Computed values

BaAlSi in P-6m2, No. 187 | vdW-DF3-opt2 | mass density 3.91 g/cm³ | energy above the lowest-energy combination of other phases -30 meV/atom | total density of states (TDOS) at EF 0.54 per eV per atom
Cu2Mg2Hg3CdGa2Te10 in C2, No. 5 | r2SCAN+rVV10 | mass density 6.14 g/cm³ | energy above the lowest-energy combination of other phases 28 meV/atom | E_coh 2.73 eV atom⁻¹
In4S3 in C2/m, No. 12 | DFT-r2SCAN | mass density 4.72 g/cm³ | energy above the lowest-energy combination of other phases 33 meV/atom | E_coh 3.21 eV atom⁻¹
Y2ON in I4_1/amd, No. 141 | DFT-r2SCAN | mass density 6.08 g/cm³ | energy above the lowest-energy combination of other phases 34 meV/atom | E_coh 6.55 eV atom⁻¹ | total density of states (TDOS) at EF 0.23 per eV per atom
Zr2NiP2 in P6_3/mmc, No. 194 | DFT-r2SCAN | mass density 6.27 g/cm³ | E_coh 5.98 eV atom⁻¹ | total density of states (TDOS) at EF 0.153 per eV per atom
HfTaWB2 in P4/mbm, No. 127 | DFT-r2SCAN | mass density 14.77 g/cm³ | energy above the lowest-energy combination of other phases 24 meV/atom | E_coh 7.63 eV atom⁻¹ | total density of states (TDOS) at EF 0.23 per eV per atom
AgGa3Sb2Te2 in P-4m2, No. 115 | r2SCAN+rVV10 | mass density 5.77 g/cm³ | energy above the lowest-energy combination of other phases 23 meV/atom | E_coh 3.10 eV atom⁻¹
Rb2LiSi4As5Te2 in Cmc2_1, No. 36 | DFT (LDA) | mass density 4.14 g/cm³